rev-vdW-DF2 run on reaction Ru(EtCp)2* → Ru(EtCp)* + (EtCp)* on Ru(0001) precovered with 7.5 O per nm², supercell area of 1.59 nm² (remark: DFT didn't follow the whole path) finished: Ru-C distance in the transition state (breaking bond) = 2.13 Å, magnitude of the transition state's imaginary frequency (rigid slab) = 91 cm-1, net Bader charge on the adsorbate in the transition state = 0.62 e, zero-point correction to the forward barrier = -0.03 eV